| compound | case | functional | remark | result |
|---|---|---|---|---|
| amorphous indium gallium oxide with an atomic In:Ga ratio of 1:1 | O atom (bonded to 4 In; 3.32 Å from the defect) at interstitial H (charge +1; as a hydroxyl; nearest metals Ga at 2.5 Å, Ga at 2.7 Å, In at 2.7 Å, In at 2.7 Å and Ga at 2.8 Å) | HSE06 on r2SCAN geometries | such values missed their lab check; a learned potential made the glass | nuclear quadrupole coupling constant C_Q of ¹⁷O 1.83 MHz |
| zinc-blende ZnS(110), with one H2S for each top Zn, a third of them split into SH and H | adsorbed product of the step S-H* + Hf(NMe2)4 → S-Hf(NMe2)3* + HNMe2, coverage 0.82 per nm² | r2SCAN on r2SCAN+rVV10 geometries | the surface is metastable, as it has a lower form; the product may have lower forms | E_vac(with adsorbate) − E_vac(without adsorbate) -0.20 eV |
| amorphous Al2O3 with 7.2 OH per nm² | reaction [C2H5O]* + Mo(CO)6 → [C2H5O]Mo(CO)5* + CO at a full inhibitor layer of ethanol (bound by EtOH + OH* → C2H5O* + H2O; 5.4 per nm²), 1.11 nm² cell | optB88-vdW//r2SCAN+rVV10 | not checked against measurements; one patch of a glass that a learned potential made; the slab has a lower form | transition-state energy relative to the separated reactants 0.95 eV; activation barrier from the adsorbed state 1.71 eV; ΔE_rxn (separated reactants → adsorbed products) 0.98 eV; overall reaction energy, separated reactants to separated products 1.00 eV |
| gaseous GaCl(OH)2⁻ | doublet, anion of: chlorodihydroxogallium | ωB97X-D3(BJ) | - | minimum Hirshfeld spin population on an OH ligand 0.08; max. Hirshfeld spin on one OH ligand 0.09 |
| a-In2O3:H_i | mean over sites, Fermi level at the conduction band minimum, against ½H2 | HSE06 (relaxed in HSE06) | a learned potential made the glass; not checked against measurements | E_f (q = +1) -1.34 eV; energy of formation at charge -1, taking only the hydride form for charge -1 1.49 eV |
| GaN (wurtzite), Zn content 4.17% and Si content 4.17% of cation sites | stress-free, one quasi-random Ga44Zn2Si2N48 cell | DFT-PBEsol | not checked against measurements | squared thickness-mode coupling factor k_t² 1.4 % |
| Si0.75Ge0.25(001)-(2×1) with H background coverage around the reaction site, fully strained to Si (−1.0%) | reaction SiH2Cl2(g) → SiH2Cl* + Cl* (dissociative adsorption) at the two atoms of one dimer (bare Ge and bare Ge), 2.36 nm² cell | r2SCAN+rVV10 | one random arrangement of the alloy | TS distance between the Si and Ge atoms that become bonded 2.64 Å; TS distance between the Cl and Ge atoms that become bonded 2.39 Å; R(Si-Cl) in the transition-state geometry, bond broken 2.33 Å; lower limit of the transition-state imaginary frequency 90 cm⁻¹ |
| Hf_Se in free-standing monolayer 2H-WSe2 | - | dielectric-dependent range-separated hybrid r2SCAN | - | most stable charge state for EF at midgap 0.00 e; maximum stable defect charge q_max 1 e; q_min (stable charge states) 0.00 e |
| the aqueous equilibrium [Ce(H2O)8]³⁺ + F⁻ ⇌ [CeF(H2O)7]²⁺ + H2O | - | r2SCAN-D4/SMD//B3LYP-D4 with no outer waters | the same calculation in ωB97M-V/SMD missed its lab check; the method's mean absolute error on like measurements is 8.8 log units; Ce's f orbital was held fixed, which can move it by several kJ/mol | decadic logarithm of the complexation constant at 25 °C 20.3 |
| (H2)_i in amorphous In–Ga–Zn–O (In:Ga:Zn = 10:1:1) | Fermi level at the conduction band minimum, against H2 gas | DD-PBE0 | a learned potential made the glass; not checked against measurements | standard deviation of the formation energy of intact H2 over void-adjacent sites in charge state 0 0.16 eV |
| amorphous In-Ga-Zn oxide (In:Ga:Zn = 2:1:2) | O atom (bonded to 4 Zn at 1.87 to 2.15 Å), defect-free, quenched sample 2 | HSE06 on r2SCAN geometries | such values missed their lab check; a learned potential made the glass | nuclear quadrupole coupling constant C_Q of ¹⁷O -2.06 MHz |
| single CO2 molecule on freestanding monolayer h-BN with a pore formed by removing one N atom and its three neighbors and replacing the 6 edge atoms with O | - | HSE06-D3(BJ) on r2SCAN+rVV10 geometries | r2SCAN+rVV10 missed its lab check on the few such cases measured | Ead at the equilibrium physisorption distance (negative means bound) -0.203 eV; ΔE (in-pore well, vs. free gas) 0.141 eV |